At the DFT-HSE06 level, wurtzite silicon carbide shows a theoretical direct band gap of 5.06 eV. Experimentally, SiC (cubic, F-43m) has a smallest direct gap of 6.0 eV (300 K).
At the DFT-HSE06 level, ferroelectric lithium niobate shows a theoretical direct band gap of 5.12 eV. When LiNbO3 (R3c) is measured, the smallest direct gap is 3.8 eV (single crystal, optical absorption).